P-4m2 AlGaAs2(100) [zincblende (110)] on Fm-3m HoN(100) by r2SCAN+rVV10 → work of separation 0.906 J m⁻², shortest film–substrate distance 1.93 Å, interfacial dipole 2.07 eV
cubic YPd3(110)/cubic Fe(110) stack by r2SCAN+rVV10 → work of separation 4.14 J m⁻², shortest film–substrate distance 2.51 Å, work function of the film minus that of the substrate -0.572 eV
rhombohedral B6P(10-11)/cubic CoCr2O4(110) stack by r2SCAN+rVV10 → work of separation 1.93 J m⁻², shortest film–substrate distance 1.41 Å, interfacial dipole 0.816 eV
orthorhombic YSi(010)/orthorhombic YGe(010) stack, lattice match 3 by r2SCAN+rVV10 → work of separation 2.42 J m⁻², shortest film–substrate distance 2.94 Å, work function of the film minus that of the substrate -0.118 eV
cubic CdSe(110)/cubic AlP(110) stack by r2SCAN+rVV10 → work of separation 0.693 J m⁻², shortest film–substrate distance 2.28 Å, interfacial dipole 0.00337 eV
I41/amd Sn(100) on Pbam Y4C5(010) by r2SCAN+rVV10 → work of separation 1.88 J m⁻², shortest film–substrate distance 2.27 Å, work function of the film minus that of the substrate 0.968 eV
SiC(110) (F-43m)/perovskite LaRhO3(100) stack by r2SCAN+rVV10 → work of separation 4.09 J m⁻², shortest film–substrate distance 1.64 Å, interfacial dipole 1.07 eV
cubic PbTiO3(100)/rhombohedral YOF(0001) stack by r2SCAN+rVV10 → work of separation 0.580 J m⁻², shortest film–substrate distance 2.09 Å, interfacial dipole 0.173 eV
trigonal ZrSe2(0001)/orthorhombic KO(110) stack by r2SCAN+rVV10 → work of separation 0.479 J m⁻², shortest film–substrate distance 3.13 Å, interfacial dipole 2.73 eV
C40 TaGe2(10-11)/monoclinic YTaO4(001) stack by r2SCAN+rVV10 (remark: this method failed a lab check: work of separation) → work of separation 1.26 J m⁻²
cubic CoSi2(111)/cubic ScN(100) stack by r2SCAN+rVV10 (remark: this method failed a lab check: work of separation) → work of separation 1.79 J m⁻²
orthorhombic BaAg2(121)/monoclinic Pt6Si5(001) stack, lattice match 2 by r2SCAN+rVV10 → work of separation 2.10 J m⁻², shortest film–substrate distance 2.70 Å, work function of the film minus that of the substrate -2.50 eV
orthorhombic Si2CN4(100)/cubic InAs(110) stack by r2SCAN+rVV10 → work of separation 0.779 J m⁻², shortest film–substrate distance 1.89 Å, interfacial dipole 0.966 eV
Fm-3m Au(110) on Pnma Sr3SiO(100) by r2SCAN+rVV10 (remark: this method failed a lab check: work of separation) → work of separation 2.26 J m⁻²
C15 ScNi2(110)/bcc W(110) stack by r2SCAN+rVV10 → work of separation 4.64 J m⁻², shortest film–substrate distance 2.27 Å, work function of the film minus that of the substrate -0.689 eV
trigonal SnSe2(0001)/tetragonal CuGaSe2(101) stack by r2SCAN+rVV10 → work of separation 0.286 J m⁻², shortest film–substrate distance 2.35 Å, interfacial dipole 0.380 eV
Im-3m Li(110) on P6/mmm TaB2(10-11) by r2SCAN+rVV10 → work of separation 2.22 J m⁻², shortest film–substrate distance 2.23 Å, work function of the film minus that of the substrate -1.29 eV
Fm-3m La(110) on Fm-3m Rh(110), fit 3 by r2SCAN+rVV10 → work of separation 4.42 J m⁻², shortest film–substrate distance 2.62 Å, work function of the film minus that of the substrate -1.55 eV
tetragonal ZrO2(001)/tetragonal Si3Ge(110) [diamond structure (100)] stack by r2SCAN+rVV10 → work of separation 0.880 J m⁻², shortest film–substrate distance 1.72 Å, interfacial dipole -0.491 eV
monoclinic XeF3(010)/cubic NbRuSb(100) stack by r2SCAN+rVV10 → work of separation 5.14 J m⁻², shortest film–substrate distance 1.87 Å, interfacial dipole 2.18 eV
fcc Al(111)/cubic DyH2(111) stack by r2SCAN+rVV10 → work of separation 1.51 J m⁻², shortest film–substrate distance 2.08 Å, work function of the film minus that of the substrate 1.13 eV
trigonal La2O2S(0001)/orthorhombic LaOS(110) stack by r2SCAN+rVV10 → work of separation 0.814 J m⁻², shortest film–substrate distance 2.34 Å, interfacial dipole 0.522 eV
trigonal CaZn2As2(0001)/tetragonal Ca2ZnN2(001) stack, lattice match 2 by r2SCAN+rVV10 → work of separation 1.27 J m⁻², shortest film–substrate distance 1.95 Å, interfacial dipole 3.00 eV
F-43m BN(100) on Fd-3m Si(100) by r2SCAN+rVV10 → work of separation 3.06 J m⁻², shortest film–substrate distance 1.74 Å, interfacial dipole 1.71 eV
hexagonal Cr2AlC(0001)/L12 ThRh3(111) stack by r2SCAN+rVV10 → work of separation 4.75 J m⁻², shortest film–substrate distance 2.53 Å, work function of the film minus that of the substrate 0.593 eV
Pm-3m LaZn(100) on R-3m KNdS2(10-14) by r2SCAN+rVV10 (remark: this method failed a lab check: work of separation) → work of separation 0.901 J m⁻²
tetragonal AlInAs2(100) [zincblende (110)]/monoclinic As2Te3(201) stack by r2SCAN+rVV10 → work of separation 0.392 J m⁻², shortest film–substrate distance 2.59 Å, interfacial dipole 0.190 eV
cubic NiAl(111)/rhombohedral RbLuO2(0001) stack by r2SCAN+rVV10 (remark: this method failed a lab check: work of separation) → work of separation 0.439 J m⁻²
cubic Cu3Au(100)/rhombohedral NaHF2(01-12) stack by r2SCAN+rVV10 (remark: this method failed a lab check: work of separation) → work of separation 0.343 J m⁻²
hexagonal Ni3N(0001)/fcc Cu(111) stack by r2SCAN+rVV10 → work of separation 4.34 J m⁻², shortest film–substrate distance 2.48 Å, work function of the film minus that of the substrate 0.565 eV
tetragonal BaSrTi2O6(100) [perovskite (110)]/half-Heusler HoNiSb(110) stack by r2SCAN+rVV10 → work of separation 1.69 J m⁻², shortest film–substrate distance 2.00 Å, interfacial dipole 0.156 eV
half-Heusler YNiSb(110)/tetragonal SnO2(110) stack by r2SCAN+rVV10 → work of separation 1.80 J m⁻², shortest film–substrate distance 2.13 Å, interfacial dipole -2.00 eV